Within DFT (r2SCAN), LaVN₃ (P1) (remark: signs depend on the cell's orientation) is found to have a Pockels coefficient (r61) of 2.08 pm/V, a Pockels coefficient (r42) of 1.95 pm/V, a Pockels coefficient (r53) of -1.31 pm/V, a Pockels coefficient (r31) of -1.30 pm/V, a Pockels coefficient (r12) of 1.20 pm/V and a Pockels coefficient (r43) of -1.09 pm/V. Within DFT (r2SCAN), K₃Nb(O₂)₄ (I4̄2m) (remark: signs depend on the cell's orientation) is found to have a Pockels coefficient (r63) of 3.13 pm/V and a Pockels coefficient (r41) of 0.16 pm/V. AgC4N3 (Ima2) was studied in r²SCAN and r²SCAN+rVV10 (remark: signs depend on the cell's orientation), where its Pockels coefficient (r23) equals 3.66 pm/V, its Pockels coefficient (r33) equals -3.10 pm/V, its Pockels coefficient (r13) equals 2.29 pm/V, its Pockels coefficient (r42) equals 2.19 pm/V and its Pockels coefficient (r51) equals 0.81 pm/V. langasite-type Ba₃Zn₃(TeO₆)(PO₄)₂ was studied in DFT (r2SCAN) (remark: signs depend on the cell's orientation), where its Pockels coefficient (r11) equals 1.08 pm/V and its Pockels coefficient (r41) equals -0.45 pm/V. Within DFT (r2SCAN), ZnGa₂Se₂S₂ (C2) (remark: signs depend on the cell's orientation) is found to have a Pockels coefficient (r43) of 3.02 pm/V, a Pockels coefficient (r12) of -2.96 pm/V, a Pockels coefficient (r32) of 2.81 pm/V, a Pockels coefficient (r61) of -2.79 pm/V, a Pockels coefficient (r41) of -0.22 pm/V and a Pockels coefficient (r63) of -0.19 pm/V. Mo₃Se₄S₂ (P3m1) was studied in r²SCAN and r²SCAN+rVV10 (remark: signs depend on the cell's orientation), where its Pockels coefficient (r33) equals 1.34 pm/V, its Pockels coefficient (r51) equals -0.22 pm/V, its Pockels coefficient (r22) equals 0.14 pm/V and its Pockels coefficient (r13) equals -0.07 pm/V. Within r²SCAN and r²SCAN+rVV10, BiTeI (P3m1) (remark: signs depend on the cell's orientation) is found to have a Pockels coefficient (r51) of 8.83 pm/V, a Pockels coefficient (r33) of -6.07 pm/V, a Pockels coefficient (r22) of 5.94 pm/V and a Pockels coefficient (r13) of 0.56 pm/V. Within r²SCAN and r²SCAN+rVV10, SrBr₂·6H₂O (P321) (remark: signs depend on the cell's orientation) is found to have a Pockels coefficient (r11) of -0.79 pm/V and a Pockels coefficient (r41) of -0.64 pm/V. GeTaF7 (P21) was studied in r²SCAN and r²SCAN+rVV10 (remark: signs depend on the cell's orientation), where its Pockels coefficient (r41) equals 0.45 pm/V and its Pockels coefficient (r43) equals -0.14 pm/V. LiNb₃O₈ (Cm) was studied in DFT (r2SCAN) (remark: signs depend on the cell's orientation), where its Pockels coefficient (r62) equals -11.7 pm/V, its Pockels coefficient (r42) equals 5.34 pm/V, its Pockels coefficient (r11) equals -4.09 pm/V, its Pockels coefficient (r33) equals 4.08 pm/V, its Pockels coefficient (r51) equals -2.72 pm/V and its Pockels coefficient (r21) equals -2.58 pm/V. Within DFT (r2SCAN), wurtz-stannite AgCd₂GaS₄ (remark: signs depend on the cell's orientation) is found to have a Pockels coefficient (r33) of 3.17 pm/V, a Pockels coefficient (r23) of -1.66 pm/V, a Pockels coefficient (r13) of -1.66 pm/V, a Pockels coefficient (r42) of -1.51 pm/V and a Pockels coefficient (r51) of -1.50 pm/V. Within DFT (r2SCAN), Ca₄LaO(BO₃)₃ (Cm) (remark: signs depend on the cell's orientation) is found to have a Pockels coefficient (r23) of -0.66 pm/V, a Pockels coefficient (r13) of 0.56 pm/V, a Pockels coefficient (r62) of -0.56 pm/V and a Pockels coefficient (r51) of 0.20 pm/V. Ag2CuPO4 (P1) was studied in DFT (r2SCAN) (remark: signs depend on the cell's orientation), where its Pockels coefficient (r41) equals 0.57 pm/V, its Pockels coefficient (r53) equals 0.42 pm/V, its Pockels coefficient (r23) equals -0.33 pm/V, its Pockels coefficient (r31) equals 0.31 pm/V, its Pockels coefficient (r52) equals -0.13 pm/V and its Pockels coefficient (r42) equals -0.01 pm/V. Mg₂GaPN₄ (Pmn2₁) was studied in DFT (r2SCAN) (remark: signs depend on the cell's orientation), where its Pockels coefficient (r13) equals 0.53 pm/V, its Pockels coefficient (r33) equals -0.52 pm/V, its Pockels coefficient (r51) equals 0.32 pm/V, its Pockels coefficient (r23) equals 0.22 pm/V and its Pockels coefficient (r42) equals 0.01 pm/V. HgAsP (P3m1) was studied in r²SCAN and r²SCAN+rVV10 (remark: signs depend on the cell's orientation), where its Pockels coefficient (r33) equals 2.65 pm/V, its Pockels coefficient (r13) equals -0.63 pm/V, its Pockels coefficient (r22) equals -0.61 pm/V and its Pockels coefficient (r51) equals -0.50 pm/V. chalcopyrite InAlAs2 (I-42d) was studied in r²SCAN and r²SCAN+rVV10 (remark: signs depend on the cell's orientation), where its Pockels coefficient (r63) equals -2.22 pm/V and its Pockels coefficient (r41) equals -1.97 pm/V. Within DFT (r2SCAN), Rb₃VO(CO₃)(O₂)₂ (Cm) (remark: signs depend on the cell's orientation) is found to have a Pockels coefficient (r51) of -3.05 pm/V, a Pockels coefficient (r13) of -2.14 pm/V, a Pockels coefficient (r11) of -1.89 pm/V, a Pockels coefficient (r33) of -1.88 pm/V, a Pockels coefficient (r31) of -1.83 pm/V and a Pockels coefficient (r42) of -1.56 pm/V. Within r²SCAN and r²SCAN+rVV10, GaPSe2S2 (P1) (remark: signs depend on the cell's orientation) is found to have a Pockels coefficient (r41) of -4.83 pm/V, a Pockels coefficient (r52) of -4.76 pm/V, a Pockels coefficient (r63) of -4.09 pm/V, a Pockels coefficient (r51) of 2.58 pm/V, a Pockels coefficient (r13) of 2.41 pm/V and a Pockels coefficient (r11) of -2.41 pm/V. Within DFT (r2SCAN), wurtzite BAs (P63mc) (remark: signs depend on the cell's orientation) is found to have a Pockels coefficient (r33) of 0.25 pm/V, a Pockels coefficient (r13) of -0.20 pm/V and a Pockels coefficient (r51) of -0.17 pm/V. C6H4Cu2N2S2 (Ama2) was studied in r²SCAN and r²SCAN+rVV10 (remark: signs depend on the cell's orientation), where its Pockels coefficient (r13) equals -3.46 pm/V, its Pockels coefficient (r51) equals -2.90 pm/V, its Pockels coefficient (r33) equals -1.92 pm/V, its Pockels coefficient (r23) equals -0.40 pm/V and its Pockels coefficient (r42) equals -0.33 pm/V. ZnMo₂O₇ (P2₁) was studied in DFT (r2SCAN) (remark: signs depend on the cell's orientation), where its Pockels coefficient (r41) equals 0.84 pm/V and its Pockels coefficient (r63) equals 0.57 pm/V. K₃MnCrO₈ (R3m) was studied in DFT (r2SCAN) (remark: signs depend on the cell's orientation), where its Pockels coefficient (r33) equals -26.9 pm/V, its Pockels coefficient (r13) equals 6.02 pm/V, its Pockels coefficient (r51) equals 3.92 pm/V and its Pockels coefficient (r22) equals -0.13 pm/V. BaCaAuBi (F4̄3m) was studied in r²SCAN and r²SCAN+rVV10 (remark: signs depend on the cell's orientation), where its Pockels coefficient (r41) equals 1.86 pm/V. Within DFT (r2SCAN), InGaS3 (P61) (remark: signs depend on the cell's orientation) is found to have a Pockels coefficient (r33) of 1.36 pm/V, a Pockels coefficient (r13) of -0.70 pm/V, a Pockels coefficient (r51) of -0.66 pm/V and a Pockels coefficient (r41) of 0.06 pm/V.